Calculated properties

Co2PdNi3 (No. 156), (0001) plane strained biaxially by -4.5%; GGA-PBEsol (remark: doubtful); energy relative to the unstrained cell 79.27 meV/atom
orthorhombic ZnGeN2 (Pna21), +2% biaxial strain in the (001) plane; MACE-MPA-0 (machine-learned potential); energy relative to the unstrained cell 11.01 meV/atom; mean in-plane stress, positive in tension 7.150 GPa
hcp Cu (P63/mmc), +3% biaxial strain in the (11-20) plane, other dimensions held; GFN1-xTB (tight binding); energy relative to the unstrained cell 11.37 meV/atom; mean in-plane stress, positive in tension 4.020 GPa
cubic InN, (001) plane strained biaxially by -4.5%; GFN1-xTB (tight binding); energy relative to the unstrained cell 23.97 meV/atom; mean in-plane stress, positive in tension -4.950 GPa
Hf2NbN3 (No. 139), under uniaxial strain of +1.2% in the [001] direction; MACE-MPA-0 (machine-learned potential); energy relative to the unstrained cell 2.126 meV/atom; uniaxial stress, positive in tension 4.832 GPa
Ag5CuSn2 (No. 6), (001) plane strained biaxially by +2%; GGA-PBE; energy relative to the unstrained cell 3.311 meV/atom
Zr2CN (No. 12), (001) plane strained biaxially by +3.6%; PET-MAD-S 1.6 (machine-learned potential); energy relative to the unstrained cell 46.62 meV/atom; mean in-plane stress, positive in tension 15.32 GPa
rock-salt LaSb (No. 225), (001) plane strained biaxially by -1%; GGA-PBE; energy relative to the unstrained cell 3.185 meV/atom; mean in-plane stress, positive in tension -1.467 GPa
HfZr2CN2 (No. 107), +2.4% biaxial strain parallel to (001), zero out-of-plane strain; MACE-MPA-0 (machine-learned potential); energy relative to the unstrained cell 25.72 meV/atom; mean in-plane stress, positive in tension 13.07 GPa
kesterite Cu2ZnSnSe4, (001) plane strained biaxially by -0.75%; r²SCAN; energy relative to the unstrained cell 0.677 meV/atom; mean in-plane stress, positive in tension -0.574 GPa
Zn2SnGeO6 (R3), -2.4% biaxial strain in the (0001) plane; DFT-LDA (remark: doubtful); energy relative to the unstrained cell 16.51 meV/atom
TiMoSi2 (Pmm2), +1.5% biaxial strain in the (001) plane, other dimensions held; MACE-MPA-0 (machine-learned potential) (remark: doubtful: it relaxed to a cell whose proportions differ from the given one's by over 8%); energy relative to the unstrained cell 9.189 meV/atom; mean in-plane stress, positive in tension 6.480 GPa
ordered Zr0.5Ti0.5O2 (No. 119), -3% biaxial strain parallel to (001), zero out-of-plane strain; GGA-PBEsol; energy relative to the unstrained cell 36.52 meV/atom; mean in-plane stress, positive in tension -16.27 GPa
LaCo2GeSi (I4mm), -0.75% biaxial strain in the (110) plane; MACE-MPA-0 (machine-learned potential); energy relative to the unstrained cell 1.329 meV/atom; mean in-plane stress, positive in tension -1.731 GPa
ordered Sn0.25Ge0.75Te (No. 12), under uniaxial strain of -3.6% in the [100] direction; DFT-LDA; energy relative to the unstrained cell 7.371 meV/atom; uniaxial stress, positive in tension -2.342 GPa
Li2TaNbS6 (R3), -1% biaxial strain in the (0001) plane; GGA-PBE; energy relative to the unstrained cell 1.158 meV/atom; mean in-plane stress, positive in tension -0.962 GPa